First-principles data

formula, symmetry, case, theory, remark, surface formation energy [J/m2]
Si₂BP (112), I-42d, -, DFT-r2SCAN, -, 1.66
SbAsTe₂S (01-12), P3m1, -, r²SCAN+rVV10, -, 0.32
antifluorite Rh₂As (210), -, -, DFT-r2SCAN, -, 1.77
Al2Sn3F12, R3c, (02-21) surface, DFT-r2SCAN, perhaps lowered by a distortion, 0.12